Computed values

r2SCAN run on Co1 Fe3 in #123 finished: average volume per atom = 11.5 Å^3/atom
r²SCAN+U run on nickel metaphosphate in #15 finished: density = 3.46 g/cm³, energy above the convex hull of competing phases = -40 meV/atom